Calculated properties

We ran GGA-PBEsol on Bi on the Ti site (Bi(Ti)) in TiMoSi3C5 [P3m1] (1-in-4 replacement) and found that its D(E) averaged from about 0.4 eV below to about 0.4 eV above EF is 0.327 states/eV per atom. We ran GGA-PBEsol on WPtCu [P4/nmm] and found that its D(E) averaged from about 0.4 eV below to about 0.4 eV above EF is 0.401 states/eV per atom. When a neutral Ca-on-Rh antisite in CaRh3O4 [Pm-3n] (32-atom cell) is calculated with HSE, the D(E) averaged from about 0.4 eV below to about 0.4 eV above EF is 0.359 states/eV per atom. We ran HSE on Ag3In [P6_3/mmc] and found that its calculated energy gap is 0.00 eV. When Al2B4N5As [Cm] is calculated with HSE, the calculated widest gap in the density of states around EF is 0.668 eV and the calculated energy separation between the highest filled and lowest empty states is 0.668 eV. When Cu on the Sc site (Cu(Sc)) in rock-salt scandium monosulfide (1-in-16 replacement) is calculated with AM05, the D(E) averaged from about 0.4 eV below to about 0.4 eV above EF is 0.509 states/eV per atom. We ran MACE-MPA-0 (machine-learned potential) on Nb2Ru3 [I4/mmm] and found that its atomic volume is 15.9 Å^3/atom. When Ru2NiGeSi2 [P4/mmm] is calculated with GGA-PBEsol (remark: without LO-TO splitting), the ω_max(Γ) is 416 cm-1. We ran r²SCAN+D3(BJ) on AsP [R-3m] and found that its D(E) averaged from about 0.4 eV below to about 0.4 eV above EF is 0.158 states/eV per atom. When the (11-20) MgCd2Se2Te surface [P3m1] (6.6 Å thick film) is calculated with GGA-PBEsol, the calculated energy gap is 1.76 eV. When Pb on the Ba site (Pb(Ba)) in BaLa2ZnO5 [I4/mcm] (1-in-4 replacement) is calculated with HSE, the ΔE_sub is 4.14 eV. We ran r²SCAN+rVV10 on Sb substituting for Te in Ge4S2SeTe [Cc] (1 in 4) and found that its ΔE_sub is 0.98 eV. When neutral Np on the Na site (Np(Na)) (site 2 of 3) in Na5NpO6 [C2/m] (periodic cell with 36 atoms) is calculated with GGA-PBEsol, the average outward movement of the atoms coordinating the defect site is -0.212 Å and the maximum host-atom displacement is 0.484 Å. When Cd substituting for Fe in MgFeC2O6 [R-3] (1 in 4) is calculated with r²SCAN, the D(E) averaged from about 0.4 eV below to about 0.4 eV above EF is 0.022 states/eV per atom, the spin polarisation in the vicinity of the Fermi level is -100 %, the net spin magnetisation per cell is 12 μ_B and the maximum site-projected spin moment is 3.598 μ_B. We ran GGA-PBEsol on NbRuAu [Cmcm] and found that its Debye temperature from elastic wave velocities is 302.9 K. We ran PET-MAD-S 1.6 (machine-learned potential) on the (100) Pd8As2P surface [C2/m] (20.2 Å thick film) and found that its surface energy σ is 1.14 J m-2. When LaRu2GeP [I4mm] is calculated with GGA-PBEsol (remark: without LO-TO splitting), the ω_max(Γ) is 368 cm-1. We ran SOGGA on W on the Ti site (W(Ti)) in D022 titanium trialuminide [I4/mmm] (1-in-9 replacement) and found that its D(E) averaged from about 0.4 eV below to about 0.4 eV above EF is 0.395 states/eV per atom. We ran r²SCAN on Zr on the Ca site (Zr(Ca)) in CaAu2Al [R-3m] (1-in-8 replacement) and found that its ΔE_sub is 1.15 eV. We ran mBEEF on Ni2MnFe [P4/mmm] and found that its net magnetization is 1.89 μ_B/atom. We ran LDA on Ba2SrCaBi2 [P-4m2] and found that its D(E) averaged from about 0.4 eV below to about 0.4 eV above EF is 1.179 states/eV per atom and its mixing energy relative to BaCaBi and BaSrBi in the P4/nmm structure is 8.436 meV atom⁻¹. We ran HSE on In substituting for Ge in TaNb2Ge2 [P4/mbm] (1 in 12) and found that its D(E) averaged from about 0.4 eV below to about 0.4 eV above EF is 0.409 states/eV per atom. When In on the vanadium site (In(V)) (6-fold site) in Mo2V2STe7 [P3m1] (1-in-6 replacement) is calculated with SevenNet-l3i5 (machine-learned potential) (remark: doubtful: it includes the strain energy of another functional's geometry), the ΔE_sub is 1.55 eV. We ran GGA-PBEsol on CsRb2Cr3Se6 [Cm] and found that its formation enthalpy is -0.75 eV atom⁻¹. We ran r²SCAN+SOC on a neutral vacant Sr site (Va(Sr)) (site 4 of 5) in Sr14CaMg [P4/mmm] (32-atom host supercell, chemical potentials taken from the elemental phases) (remark: doubtful: it includes the strain energy of another functional's geometry) and found that its formation energy is 1.21 eV. We ran r²SCAN+D4 on a neutral Cu interstitial in InAl4As4Sb [R3m] (40-atom cell) (remark: doubtful: the moment doesn't fit the electron count, so bands are partly filled on this k-mesh) and found that its net spin magnetisation per cell is 0.556 μ_B and its maximum site-projected spin moment is 0.092 μ_B. We ran BEEF-vdW on the (110) surface of In3Se2S2 [C2/m] (11.1 Å film) and found that its vacuum work function is 5.37 eV. When the (11-20) surface of TlNiGaF6 [P312] (10.4 Å film) is calculated with r²SCAN, the calculated energy gap is 2.74 eV. We ran LDA on a neutral Al-on-Sb antisite (site 7 of 7) in Ga7AlAsSb7 [R3m] (48-atom cell) (remark: doubtful: the moment doesn't fit the electron count, so bands are partly filled on this k-mesh) and found that its net spin magnetisation per cell is 0.655 μ_B and its maximum site-projected spin moment is 0.098 μ_B. When Sr3Ca5 [Cmmm] is calculated with PET-OMat-S (machine-learned potential), the modulus of rigidity (Hill average) is 6.65 GPa, the modulus of elasticity (Hill average) is 17.24 GPa and the νH is 0.297. We ran MACE-MPA-0 (machine-learned potential) on neutral Pd on the Ga site (Pd(Ga)) in SrPdZnGa [R3m] (32-atom host supercell, chemical potentials taken from the elemental phases) and found that its formation energy is -0.25 eV. When a (001)-oriented film of FeNi2 (approximately 9 Å thick) is calculated with HSE, the net magnetization is 1.59 μ_B/atom.